Calculated properties

| crystal | system | functional | remark | passivation reaction energy (negative if exothermic) exchanging atoms with orthorhombic S8 (Fermi level at mid-gap of amorphous InGaZnO4) [eV] | passivation energy, H2S in and H2 out, exothermic < 0, Fermi level at amorphous InGaZnO4 mid-gap [eV] |
|---|---|---|---|---|---|
| near-interfacial V_O defect with one S atom added, a-SiO2 on a-InGaZnO4, model #2 | 1.2 Å from interface 1 on the amorphous InGaZnO4 side | HISS | one site in one model; the defect moves or rebonds away from this site; a nearby site is lower; a lower structure may be missing; its depth differs with its charge; not checked against measurements | 0.57 | 1.06 |